Computed values

## Ag5Bi3Sb4 (space group #25)
WC results
calculated band-gap energy: 0.00 eV

## AgPO2 (space group #99)
LDA results
DOS near E_F (about ±0.2 eV): 0.123 states/eV per atom

## GaSe, 2D sheet, uniaxial strain of +1.6% parallel to the shortest primitive vector
PBEsol results
mean NN distance: 2.455 Å
vertical height h between the lowest and highest atoms: 4.790 Å
minimum first-shell distance around Se: 2.468 Å
distance from selenium to the furthest atom in its first coordination sphere: 2.479 Å
resulting in-plane strain in the transverse direction: -0.403 %

## Pt8GeSi3 (space group #10), (001) plane strained biaxially by +0.5%
PBE results
DOS near E_F (about ±0.4 eV): 0.280 states/eV per atom
strain energy per atom: 0.762 meV per atom
average of the two in-plane principal stresses (tension taken as positive): 1.511 GPa